{"formula": "MoSSe", "sg": "P-6m2", "case": "As substituting for Se, 1 in 8", "xc": "r2SCAN+D3(BJ)", "remark": "doubtful: the moment doesn't fit the electron count, so bands are partly filled on this k-mesh", "total spin magnetic moment of the cell [μB]": 0.875, "largest local spin magnetic moment μ_spin [μB]": 0.127}
{"formula": "H4MnO2Cl2", "sg": "C2/m", "case": "Cr substituting for Mn, 1 in 4", "xc": "PBEsol+U", "remark": "not the ground state", "total spin magnetic moment of the cell [μB]": 19, "largest local spin magnetic moment μ_spin [μB]": 4.612}